Ce₂Co₂TiGeH₂ (P4mm, #99) by RPA@r²SCAN (remark: doubtful: it includes the strain energy of another functional's geometry) → E_form -0.33 eV/atom
NbNi2Si2 (I4/mmm) by SCAN (remark: doubtful: it includes the strain energy of another functional's geometry) → E_form -0.61 eV/atom
BaLaFeHfO₆ (I-4, #82) by DFT-PBEsol (remark: not the ground state) → E_form -2.92 eV/atom
AuAgSn₄ (P4/mmm, #123) by PET-OMat-S (machine-learned potential) → E_form -0.05 eV/atom
Fe₄Co₃ (I4/mmm, #139) by DFT-r2SCAN (remark: doubtful: it includes the strain energy of another functional's geometry) → E_form -0.19 eV/atom
Sc2NbVO8 (Amm2) by DFT-PBEsol → E_form -2.96 eV/atom
RuSb₄ (C222₁, #20) by DFT (LDA) → E_form -0.09 eV/atom
ordered In₀.₅Ga₀.₅P₀.₅Sb₀.₅ (P222₁, #17) by optPBE-vdW → E_form -0.15 eV/atom
TiCoPtZn (F-43m, #216) by DFT-PBEsol (remark: not the ground state) → E_form -0.57 eV/atom
Co4Hf2Si3Ge (Amm2) by DFT (LDA) (remark: doubtful: it includes the strain energy of another functional's geometry) → E_form -0.78 eV/atom
Pt₇Al₃ (C2/m, #12) by DFT-r2SCAN → E_form -0.82 eV/atom
Mg₂Pt₉Ni (P4/mmm, #123) by DFT-r2SCAN → E_form -0.44 eV/atom
Ta₅VAg₂ (P-4m2, #115) by DFT-PBEsol → E_form 0.24 eV/atom
PdNiAuIn (Pmmm, #47) by DFT-HSE06 (remark: doubtful: it includes the strain energy of another functional's geometry) → E_form -0.33 eV/atom
Sc₄CoNi₃Ga₈ (Cm, #8) by DFT-r2SCAN → E_form -0.65 eV/atom
In8N3As4Sb (P3m1) by DFT-PBEsol → E_form 0.12 eV/atom
PbAsSe (Pnna, #52) by revTPSS (remark: doubtful: it includes the strain energy of another functional's geometry) → E_form -0.03 eV/atom
Ba₂AlO₃Br (P4/nmm, #129) by optB88-vdW (remark: doubtful: it includes the strain energy of another functional's geometry) → E_form -3.11 eV/atom
Co₂PtMn (Pmmm, #47) by DFT-PBEsol (remark: not the ground state) → E_form 0.02 eV/atom
Mo₂TaSnS₈ (Amm2, #38) by HSE06+D3(BJ) (remark: doubtful: it includes the strain energy of another functional's geometry) → E_form -0.68 eV/atom
Ti3VMoC5 (Cm) by MS0 (remark: doubtful: it includes the strain energy of another functional's geometry) → E_form -0.60 eV/atom
ordered Sn₀.₆Si₀.₄ (Imma, #74) by SCAN+rVV10 → E_form 0.17 eV/atom
Sn₃TiSSe₇ (Cm, #8) by r²SCAN+SOC (remark: doubtful: it includes the strain energy of another functional's geometry) → E_form -0.62 eV/atom
TiTaNiAl₅ (P2, #3) by DFT-PBEsol → E_form -0.31 eV/atom